Simulation summary

With r2SCAN, we obtain for BMgPd3 (space group C2) a calculated E_gap of 0.00 eV.